{"formula": "Ba2ZrRuO6", "sg": "Fm-3m", "xc": "LDA", "D(E) averaged from about 0.4 eV below to about 0.4 eV above EF [states/eV per atom]": 0.382, "spin polarization P close to the Fermi level [%]": -24.92, "maximum spin magnetic moment on a single atom [μB]": 1.153}